{"formula": "CaScTiIr2", "sg": "No. 119", "xc": "r²SCAN", "remark": "metallic, and in good metals electrons carry most of the heat", "ratio of bulk modulus to shear modulus": 3.27, "longitudinal wave velocity [km/s]": 4.45, "shear-wave speed c_s [km/s]": 2.07, "mean sound speed [km/s]": 2.33, "T_Debye [K]": 255, "minimum lattice thermal conductivity [W/m·K]": 0.64}
{"formula": "BaPdZrSe3", "sg": "No. 11", "xc": "r2SCAN+rVV10", "Ba 5d partial density of states at the Fermi level per eV per Ba atom": 0.026, "Pd 4d partial density of states at the Fermi level per eV per Pd atom": 0.10, "Zr 4d partial density of states at the Fermi level per eV per Zr atom": 0.066, "Se 4p partial density of states at the Fermi level per eV per Se atom": 0.043}